Calculated properties

According to optB86b-vdW, 2L α-In$_{2}$Se$_{3}$ (AcBbA/BcCaB, tetrahedral sides inward) (under +1% biaxial strain, stacking listed bottom to top, anions in uppercase) (remark: not checked against measurements; a layer's own planes slip at some shifts, so it may keep its form only by symmetry) has an electrostatic potential step (vacuum above minus below) of -6.2 mV, an interlayer shear mode of rigid layers of 12.5 cm-1, an interlayer breathing mode of rigid layers of 21.5 cm-1 and a mean electrostatic potential at the upper layer's atoms minus the lower's of -6.6 mV.
According to r2SCAN ΔSCF on r2SCAN+rVV10 geometries, a C atom (in C4H11O2Si; bonded to 2 H, C and Si) of the adsorbed product of the step O-Si(nPr)(OMe)2* + H2O → O-Si(nPr)(OH)(OMe)* + MeOH (earlier: Si(nPr)(OMe)3 binds at O-H and loses OMe as MeOH) on amorphous SiO2 with 4.1 OH per nm² (coverage 0.69 per nm²) (remark: its lab check passed, but had no case like this; one small patch, and a learned potential made the glass; the surface is metastable, as it has a lower form; the product may have lower forms) has a core-level C 1s binding energy (from the vacuum level of the adsorbate-free surface, calibrated to one measured line) of 289.63 eV.
At the r2SCAN+rVV10 level, B in place of Ga paired with Sc in place of Ga at the 180° domain wall on (10-10) in wurtzite GaN (the zigzag inversion boundary IDB*, charge 0, defect at (0.333, 0.667, 0) and (-0.667, -0.333, 0) of the non-polar parent's cell, one defect per 99 Å² of wall) (remark: not checked against measurements) shows a binding energy to the wall (positive if they attract) of 0.258 eV and a size of its energy difference between the two domains of 0.000 eV.
According to r2SCAN+rVV10//rev-vdW-DF2, loss of one I atom from adsorbed SiI$_{3}$ to the surface, forming SiI$_{2}$* and I*, on Si-terminated Mo$_{3}$Si(110) (remark: the same calculation in rev-vdW-DF2 missed its lab check) has an activation barrier from the adsorbed reactant of 0.18 eV.
According to scalar-relativistic CCSD(T), an isolated neutral B–Hg atom pair (lowest state identified, atoms colliding head-on, vs. initial relative kinetic energy) (remark: not checked against measurements) has a distance of closest approach (at 1000 eV) of 0.4314 Å and a distance of closest approach (at 3000 eV) of 0.2817 Å.
According to rev-vdW-DF2, Ru in place of one Mo atom 1.1 Å below the Si-terminated tetragonal MoSi2(112) surface (remark: this method missed its lab check on pure metals) has a substitution energy (Ru taken from solid Ru, Mo returned to solid Mo) of -0.32 eV and a segregation energy (from the like site 5.0 Å deep, negative if this site is favored) of -0.39 eV.
At the HSE06 level, an O atom (bonded to 3 Hf at 2.06 to 2.24 Å; 1.9 Å into the amorphous HfO2 from the interface) in a stack of amorphous HfO2 on amorphous InGaZnO4 (remark: one small model of the interface) shows an intrinsic-atomic-orbital (IAO) charge of O (ground state) of -0.80 e.
According to PBEsol on r2SCAN geometries, interstitial Cu in hexagonal NbN (P$\bar{6}$m2, No. 187) (remark: not checked against measurements) has a solution energy (against bulk Cu) of 6.91 eV.
At the r2SCAN level, chlorine incorporated in place of oxygen in an amorphous oxide of In, Ga and Zn in the atomic ratio 1:1:2 (O site, pre-defect bonds 1.97/2.07 Å to Zn and 2.13/2.29 Å to In, E$_{F}$ = E$_{C}$, vs. ½Cl$_{2}$ and ½O$_{2}$) (remark: a learned potential made the glass; not checked against measurements; one site in one model; in a larger cell the conduction band may take its electrons; includes a lasting rearrangement of the glass) shows a formation energy (charge -1) of 4.25 eV.
According to r2SCAN + transition-state theory, interstitial H in amorphous In-Ga-Zn oxide (In:Ga:Zn = 3:2:1) (174-atom sample no. 2) (remark: a learned potential made the glass; the activation energy is too high, to judge by measurements) has an activation energy of the defect's diffusivity (charge +1, 100 to 400 °C) of 1.03 eV and a log10 of the diffusivity's Arrhenius prefactor in cm²/s (charge +1, 100 to 400 °C) of -1.9.
According to ωB97M-V with measured sublimation enthalpies, the reaction Rh(CH2CHCHCH2)Cp(g) + 18 HCOOH(g) → Rh(s) + 27 CO(g) + 29/2 H2(g) + 9 H2O(g) (remark: this method missed its lab check) has a reaction enthalpy at 298 K of 15.55 eV.
At the r2SCAN on HSE06 geometries level, a complex of Ge at a substitutional site and interstitial N in Si (charge 0, spin 1/2, about Cs symmetry, nucleus: Si with 4 Si at 2.33 to 2.36 Å, 3.73 Å from the atom with the most spin, mean of 2 alike) shows a net spin on the atom (in its Voronoi cell) of 0.030 electrons.
According to rev-vdW-DF2, the reaction MoH(NH2)Cp2* → Mo(NH2)Cp2* + H* on Mo/N-terminated β-Mo2N(001) (remark: this method puts whole depositions too far uphill) has a reaction energy (each species adsorbed separately) of 0.05 eV.
According to PBE0-D3(BJ)//ωB97X-D3(BJ), As$_{2}$H$_{4}$ → AsH$_{2}$ + AsH$_{2}$ (gas phase) (parent molecule: diarsane) (remark: not checked against measurements) has a bond dissociation energy at 0 K of 2.08 eV.
According to B2GP-PLYP-D3(BJ)//ωB97X-D3(BJ), electron-impact cracking of HfCl$_{4}$(CO) gas to HfCl$_{3}$(CO)⁺ + Cl + 2e⁻ (remark: not checked against measurements) has a thermochemical threshold energy at 0 K of 11.80 eV.
According to PBE0-D3(BJ)//ωB97X-D3(BJ), the ion-pair process e⁻ + HfCl(NH$_{3}$) → [HfCl]⁻ + [NH$_{3}$]⁺ + e⁻ (gas phase) (remark: not checked against measurements) has a thermochemical threshold energy at 0 K of 10.65 eV.
At the r2SCAN-D4//ωB97X-D3(BJ) level, the gas-phase oxidative addition CoCp(CO) + HCl → CoHCpCl(CO) (remark: the same calculation in ωB97M-V missed its lab check on activation energies) shows an activation enthalpy at 298 K (from separated reactants, triplet path) of 9.7 kJ/mol.
According to r2SCAN+rVV10, the reaction O-H* + Hf(NMe2)4 → O-Hf(NMe2)3* + HNMe2 (Hf(NMe2)4 = tetrakis(dimethylamido)hafnium) at a full inhibitor layer of trimethoxy(phenyl)silane (bound by SiPh(OMe)3 + H* → SiC8H11O2* + CH4O; 2.5 per nm²), less one molecule per cell, on a-HfO$_{2}$ slab with 6.7 surface OH per nm² (in-plane cell area 1.19 nm²) (remark: a surface atom is drawn up, over an unknown barrier; an unconfirmed saddle; one patch of a glass that a learned potential made; the reference layer relaxed to a lower form) has a Bader charge of the reacting O atom at the transition state of -1.32 e, a Bader charge of the reacting H atom at the transition state of 0.58 e, a Bader charge of the reacting Hf atom at the transition state of 2.44 e and a Bader charge of the reacting N atom at the transition state of -1.26 e.
At the r2SCAN level, an O atom (bonded to 1 Ga and 2 Zn; 2.64 Å from the defect) at an O vacancy (charge 0; the missing O was bonded to 2 Ga and 1 Zn; nearest metals Ga at 1.4 Å, Zn at 1.8 Å, Ga at 2.1 Å, Ga at 3.3 Å and Zn at 3.3 Å) in Ga-Zn-O in the amorphous phase (Ga:Zn at. ratio 1:1) (remark: such values missed their lab check; a learned potential made the glass) shows a quadrupole coupling C_Q of ¹⁷O of 4.61 MHz and a field-gradient asymmetry η of 0.66.
At the r2SCAN+rVV10 level, the reaction GaBr* + F* + HBr(g) → GaBr2* + HF(g) at a top Ga atom (originally bonded to 3 F and 2 O) on fluorinated β-Ga$_{2}$O$_{3}$(010), θ(F) = 11.6 nm⁻² (1.37 nm² slab cell) (remark: not checked against measurements; a state may be metastable; the surface is metastable, as it has a lower form) shows a reaction energy of the ligand's uptake of 0.00 eV.
At the transition-state theory on ωB97M-V//r2SCAN+rVV10 level, the etch step (*Ge)2(*GeF)SiF + HF(g) → (*Ge)2SiF2 + *GeHF (HF breaking the Si-Ge dimer bond) on Si0.5Ge0.5(100)-(2×1), with one F on each dimer atom (at a site where one Si atom starts bonded to F at 1.59, Ge at 2.38, Ge at 2.39, Ge at 2.46 Å, 1.22 nm² cell) (remark: r2SCAN+rVV10 missed its lab check on barriers; one random arrangement of the alloy) shows a log10 of the rate of crossing the barrier in s⁻¹ (from the gas at 1 Torr, per free site, 25 °C) of -13.4, a log10 of the rate of crossing the barrier in s⁻¹ (from the gas at 1 Torr, per free site, 250 °C) of -6.3, a log10 of the rate of crossing the barrier in s⁻¹ (from the gas at 1 Torr, per free site, 600 °C) of -2.5, a log10 of the rate constant of crossing the barrier in s⁻¹ (from the adsorbed state, 25 °C) of -9.9, a log10 of the rate constant of crossing the barrier in s⁻¹ (from the adsorbed state, 250 °C) of -0.1 and a log10 of the rate constant of crossing the barrier in s⁻¹ (from the adsorbed state, 600 °C) of 5.2.
At the r2SCAN level, an In atom (bonded to 4 O; to 5 O without the defect; 2.79 Å from the defect) at an O vacancy (charge +2; the missing O was bonded to 3 In and 1 Zn; nearest metals Zn at 2.1 Å, In at 2.2 Å, In at 2.8 Å, In at 2.9 Å and Ga at 3.1 Å) in amorphous oxide with a metal composition of In:Ga:Zn = 2:1:1 (remark: not checked against measurements; a learned potential made the glass; includes a lasting rearrangement of the glass; without the cell's charged background, about 0.2 eV higher per unit of positive charge; with the core hole its sign may differ) shows an initial-state In 1s binding-energy shift (relative to its element's mean in the defect-free film) of 0.27 eV and an initial-state In 1s binding-energy shift (relative to the same atom without the defect) of 0.06 eV.
According to r2SCAN, an In atom (bonded to 6 O; 4.00 Å from the defect) at interstitial H (charge -1; as H on metal; nearest metals Ga at 1.6 Å, In at 2.7 Å, Zn at 2.8 Å, In at 3.1 Å and Ga at 3.5 Å) in amorphous oxide with a metal composition of In:Ga:Zn = 2:2:1 (remark: not checked against measurements; a learned potential made the glass; usually not the lowest form at this charge; includes a lasting rearrangement of the glass; without the cell's charged background, about 0.2 eV higher per unit of positive charge; with the core hole its sign may differ) has an initial-state In 1s binding-energy shift (relative to its element's mean in the defect-free film) of 0.46 eV and an initial-state In 1s binding-energy shift (relative to the same atom without the defect) of 0.28 eV.
At the B2GP-PLYP-D3(BJ)//ωB97X-D3(BJ) level, gaseous SeH(OiPr) (name: hydrido(isopropoxo)selenium) (remark: not checked against measurements) shows a vertical ionization energy of 8.96 eV, an adiabatic electron affinity of 0.60 eV and an anion vertical detachment energy of 2.42 eV.
According to LAK on r2SCAN geometries, an O atom (bonded to 2 Ga and 1 Zn; 3.92 Å from the defect) at an O vacancy (charge +2; the missing O was bonded to 2 In and 1 Ga; nearest metals In at 2.3 Å, Ga at 2.9 Å, In at 3.0 Å, Ga at 3.7 Å and Ga at 3.8 Å) in amorphous form of InGaZnO$_{4}$ (remark: such values missed their lab check; a learned potential made the glass) has a quadrupole coupling C_Q of ¹⁷O of 5.21 MHz.
At the optB88-vdW//rev-vdW-DF2 level, the SiF* adlayer on C49-TiSi$_{2}$(021) (Si termination, a < c < b) (slab cell with a surface area of 1.36 nm²) (remark: not checked against measurements) shows a mean formation energy per adsorbate (0.7 per nm², against HF(g), SiH4(g) and H2(g)) of -1.68 eV, a mean formation energy per adsorbate (2.2 per nm², against HF(g), SiH4(g) and H2(g)) of -1.63 eV, a mean formation energy per adsorbate (3.7 per nm², against HF(g), SiH4(g) and H2(g)) of -1.49 eV and a mean formation energy per adsorbate (11.1 per nm², against HF(g), SiH4(g) and H2(g)) of -1.24 eV.
At the PBEsol ΔSCF on HSE06 geometries level, an Al atom (bonded to 3 O at 1.80 to 1.88 Å and 1 C at 1.99 Å; 3.1 Å from the defect's centre; 0.9 Å into the amorphous Al2O3 from the interface at the C face (000-1) of 4H-SiC) at a C dangling bond (backed by three Si) (charge 0; spin moment 1 μB; 1.1 Å into the 4H-SiC from the interface at the C face (000-1) of 4H-SiC) in a stack of Al$_{2}$O$_{3}$ on a 4H-SiC(0001) substrate (remark: atoms' shifts narrowly missed their lab check; one small model of the interface; the frozen core made Al's shifts 12% off in test molecules) shows an initial-state part of the Al 2p shift (relative to the mean line inside the amorphous Al2O3 without the defect) of 0.15 eV and a final-state (screening) part of the Al 2p shift (relative to the mean line inside the amorphous Al2O3 without the defect) of -0.60 eV.
According to r2SCAN+rVV10, wurtzite ZnO with 25% Be on the cation sublattice (σ = 0, Zn$_{36}$Be$_{12}$O$_{48}$ SQS (one configuration), homogeneous P reversal, wurtzite → h-BN-like → inverted wurtzite) (remark: this method missed its lab check; real films switch at far lower fields) has an intrinsic coercive field from the path's steepest slope (forward) of 23.7 MV/cm and an intrinsic coercive field from the path's steepest slope (backward) of 24.9 MV/cm.
According to PBEsol, a free-standing 0.8 nm thick (110) film of cubic CoAl (Pm$\bar{3}$m, No. 221) (4 atomic layers thick, top surface covered by an ordered nitrogen overlayer at 8.9 atoms nm⁻², T = 300 K, current ∥ [1$\bar{1}$0]) (remark: not checked against measurements; the adsorbed layer is unstable against desorbing as molecules) has a ballistic conductance per width of 4.60 G₀/nm, a ballistic conductance per cross-sectional area of 0.446 ×10¹⁵ S/m², a ratio to the bulk's ballistic conductance per area of 1.02, a ratio to the bulk's conductivity (at the same constant relaxation time) of 0.539 and a ratio to the clean film's ballistic conductance (along the same crystal direction) of 0.798.
According to PW6B95-D3(BJ)//ωB97X-D3(BJ), the reactant complex of the gas-phase ligand exchange NbF5 + SiH3N(CH3)2 → Nb(N(CH3)2)F4 + SiH3F (singlet) (remark: not checked against measurements) has an enthalpy at 298 K relative to the separated reactants of -103.2 kJ/mol.
According to LAK on r2SCAN geometries, an O atom (bonded to 2 In and 2 Ga; 3.29 Å from the defect) at an O vacancy holding one H (charge -1; as H on metal; the missing O was bonded to 3 In and 1 Ga; nearest metals Ga at 1.7 Å, In at 1.8 Å, In at 2.5 Å, Ga at 3.6 Å and Ga at 3.7 Å) in In-Ga-O in the amorphous phase (In:Ga at. ratio 1:1) (remark: such values missed their lab check; a learned potential made the glass; metals trap two of the electrons, and in HSE06 such forms are almost never as stable as charge +1) has a quadrupole coupling C_Q of ¹⁷O of 2.30 MHz.
At the harmonic transition-state theory on rev-vdW-DF2 level, the reaction SiH3OC(CH3)(CHC(CH3)(O))* → SiH2OC(CH3)(CHC(CH3)(O))* + H* on Si-terminated PtSi(011) (axes b < a < c) (remark: this method missed its lab check on barriers; a lower, chelated state may have been missed) shows a log10 of the forward rate constant in s⁻¹ (200 °C) of 7.9, a log10 of the forward rate constant in s⁻¹ (300 °C) of 8.6 and a log10 of the forward rate constant in s⁻¹ (400 °C) of 9.1.